DFT results

Sr2MgAu4Si3 (P-4m2) | r2SCAN | occupation n_5d per Au atom: 9.7 | mean energy of the filled gold 5d states measured from the Fermi level: -5.39 eV | occupation n_3p per Si atom: 3.5 | mean energy of the filled silicon 3p states measured from the Fermi level: -3.22 eV
LaMo3(BO3)4 (R32) | r²SCAN+U | occupation n_2p per B atom: 1.0 | barycentre of the filled part of the B 2p band referenced to the valence band edge Ev: -5.78 eV | occupation n_2p per O atom: 4.9 | barycentre of the filled part of the O 2p band referenced to the valence band edge Ev: -4.15 eV
Mg2Co3Ga4 (Fmmm) | r2SCAN | occupation n_3d per Co atom: 7.8 | mean energy of the filled cobalt 3d states measured from the Fermi level: -2.64 eV | occupation n_4s per Ga atom: 1.2 | mean energy of the filled gallium 4s states measured from the Fermi level: -6.78 eV | occupation n_4p per Ga atom: 2.5 | mean energy of the filled gallium 4p states measured from the Fermi level: -3.94 eV
Y2Mg6Zr (P6/mmm) | r2SCAN | occupation n_4d per Y atom: 2.6 | mean energy of the filled yttrium 4d states measured from the Fermi level: -1.25 eV | occupation n_4d per Zr atom: 3.5 | mean energy of the filled zirconium 4d states measured from the Fermi level: -1.13 eV